Simulation summary

compound  case  method  remark  result
bare Si(001) slab with the (2×1) reconstruction  band of the symmetric C-H stretch of CH3 bonded to Si (one mode per cell) at the reacting site after the step SiH3CH3(g) → SiH2CH3* + H* (at the two atoms of one dimer (bare Si and bare Ge)), cell covering 2.4 square nanometres  r2SCAN+rVV10  the product may have lower forms  harmonic frequency 3010 cm-1; ν_anh (Morse estimate) 2883 cm-1; harmonic wavenumber with deuterium substituted for hydrogen 2161 cm-1
α-quartz silicon dioxide  F atom occupying an O lattice site neighboring a Si vacancy, charge -1, C1 symmetry, local vibrational mode: the 2nd highest of 2, mainly a stretch of Si-F, in a phonon gap  r2SCAN meta-GGA  its lab check passed, but had no case like this  harmonic vibrational frequency 955 cm-1; wavenumber ν̃ in the harmonic approximation (Si-30 replacing one Si-28 atom 1.57 Å away from the defect's F) 942 cm-1
Ge(110) surface with all other sites capped by H  band of the bend of GeH bonded to three Ge (2 modes per cell) at the reacting site before the step AsH3(g) → AsH2* + H* (at two bonded surface atoms (bare Ge and bare Ge)), cell covering 1.4 square nanometres  r2SCAN+rVV10  -  intensity-weighted centroid of the harmonic frequencies 578 cm-1; harmonic wavenumber with deuterium substituted for hydrogen 412 cm-1
(10-10) face of AlN whose topmost Al atoms each carry one NH2 and whose topmost N atoms each carry one H  band of the bend of NH bonded to Al and Hf (mixed with the rock of NH2 bonded to Al; the lower in wavenumber of 2 such; one mode per cell) at the reacting site after the step N-H* + Hf(NEtMe)4 → N-Hf(NEtMe)3* + HNEtMe, cell covering 0.9 square nanometres  rev-vdW-DF2  the product may have lower forms  harmonic frequency 676 cm-1